A (001)-oriented slab of zirconium titanium silicide ZrTiSi (film thickness ~7 Å, plane indexed on the ordered lattice, Hf replacing the outermost Zr atoms) was studied in MS-PBEl, where its density of states N(E) averaged over approximately EF ± 0.2 eV equals 0.920 states/eV per atom. The (001) surface of Zr3Cu4Al2 in C2/m (14.1 Å film) was studied in DFT-LDA, where its density of states N(E) averaged over approximately EF ± 0.2 eV equals 0.894 states/eV per atom. A (10-10) film of Sr2Zn6Ga3 (about 13 Å thick (on the ordered crystal's own axes)) was studied in HSE06 hybrid DFT, where its density of states N(E) averaged over approximately EF ± 0.2 eV equals 0.359 states/eV per atom. Within OFR2, the barium iridium rhodium phosphide BaIrRhP2 in I-4m2 is found to have a density of states N(E) averaged over approximately EF ± 0.2 eV of 0.542 states/eV per atom. The (11-20) surface of Nb3PdS6 in R-3 (11.6 Å film) was studied in r2SCAN+D3(BJ), where its density of states N(E) averaged over approximately EF ± 0.2 eV equals 0.378 states/eV per atom. The (100) surface of lanthanum tin selenide LaSnSe in I4/mmm (slab thickness = 6.3 Å) was studied in r2SCAN meta-GGA, where its density of states N(E) averaged over approximately EF ± 0.2 eV equals 0.534 states/eV per atom. A sheet of WReSe4 in Pmmn (1 layer) was studied in r2SCAN meta-GGA, where its density of states N(E) averaged over approximately EF ± 0.2 eV equals 0.403 states/eV per atom. an intermetallic SrAuBi(11-20) slab in P-6m2 (slab thickness = 11.9 Å) was studied in HLE17, where its density of states N(E) averaged over approximately EF ± 0.2 eV equals 0.171 states/eV per atom. Within HSE06 hybrid DFT, intermetallic Mg6Pd2Zn in P-3m1 is found to have a density of states N(E) averaged over approximately EF ± 0.2 eV of 0.230 states/eV per atom. Within HSE06 hybrid DFT, the (11-20) surface of CaPtAl2 in R3m (6.5 Å film) is found to have a density of states N(E) averaged over approximately EF ± 0.2 eV of 0.499 states/eV per atom. Within vdW-DF3-opt2, an intermetallic Zr2AgAl2(100) slab in P4/mbm (slab thickness = 16.6 Å) is found to have a density of states N(E) averaged over approximately EF ± 0.2 eV of 0.619 states/eV per atom. intermetallic Ti4NbGa3 in I4/mmm was studied in r2SCAN meta-GGA, where its density of states N(E) averaged over approximately EF ± 0.2 eV equals 0.440 states/eV per atom. The (11-20) surface of calcium niobium oxide CaNbO3 in R3c (slab thickness = 5.6 Å) was studied in r2SCAN+D3(BJ)-ATM, where its density of states N(E) averaged over approximately EF ± 0.2 eV equals 0.564 states/eV per atom. Within vdW-DF2, the lanthanum gold zinc arsenide LaAuZnAs2 in P3m1 is found to have a density of states N(E) averaged over approximately EF ± 0.2 eV of 0.062 states/eV per atom. Within DFT (PBEsol), the (010) surface of scandium niobium boride ScNb2B4 in Immm (slab thickness = 8.4 Å) is found to have a density of states N(E) averaged over approximately EF ± 0.2 eV of 0.643 states/eV per atom. RhCoAl2 in Fm-3m was studied in r2SCAN meta-GGA, where its density of states N(E) averaged over approximately EF ± 0.2 eV equals 0.334 states/eV per atom and its Fermi velocity averaged over the Fermi surface equals 4.053 10⁵ m/s.